crystal & space group & case & method & result \\
\hline
LaPt3S4 (lanthanum platinum sulfide) & Pmmm & - & r2SCAN+rVV10 & cell volume per atom 19 Å3/atom \\
intermetallic BaRh2Pb2(103) slab & I4/mmm & - & DFT-PBE & specific surface energy 0.5 J m⁻² \\
SiO2: α-quartz with 2 C, 1 N and 1 H added, and 2 Si removed, structure ff522c & - & - & DFT (r2SCAN) & energy relative to the initial configuration -0.52 eV \\
ZnSe doped to 10^18 cm⁻³ with nitrogen and grown at 600 °C in 10^0 bar of hydrogen with the anion chemical potential a fraction 0 of the way from the anion-poor to the anion-rich limit & - & - & VASP (PBEsol) & log10 of the hole concentration in cm⁻³ 16.76; acceptor ionization energy 0.0820 eV; solute supersaturation Δμ -0.211 eV \\
RbGdO2 (rubidium gadolinium oxide) & R-3m & native O interstitial & DFT (r2SCAN) & O–host binding energy for a single guest atom -0.37 eV; relaxation volume of one O interstitial 9.6 Å³; Δμ_tot of the cell upon incorporation of a single O atom 0.00 μ_B \\
Si(NH)–O–Si dimer terminated by F on the left and OCH3 on the right & - & - & DFT-PBE & destabilisation due to strain and steric congestion 0.58 eV per dimer; ionization potential 4.52 eV \\
BaAg & Pnma & (210) surface & DFT (r2SCAN) & work function φ 2.4 eV \\
Σ5(210) grain boundary of tantalum doped with two nitrogen atoms & - & - & our DFT code (PBE) & energy change on solute segregation -0.486 eV per solute; grain-boundary embrittlement energy E_emb -0.451 eV per solute \\